DFT results

crystal	system	method	remark	result
Bi_3 on clean RuAl(110)	most stable isomer not lying flat on the surface	PBEsol	the heaped form may be barely stable, or a saddle	minimum Bi–Bi distance within the cluster 2.90 Å; nearest-neighbor distance to a surface Ru atom 2.61 Å; net Bader charge of the cluster 0.25 e; net Hirshfeld spin moment of the cluster 0.0 μB; E_adh (vs. isolated cluster at its as-adsorbed geometry, positive if bound) 4.92 eV
supported Bi_4 cluster on bare WC(0001), W-terminated	most stable isomer not lying flat on the surface	r2SCAN+rVV10	-	minimum Bi–Bi distance within the cluster 2.96 Å; nearest-neighbor distance to a surface W atom 2.80 Å; net Bader charge of the cluster -0.69 e; net Hirshfeld spin moment of the cluster 0.0 μB; E_adh (vs. isolated cluster at its as-adsorbed geometry, positive if bound) 9.85 eV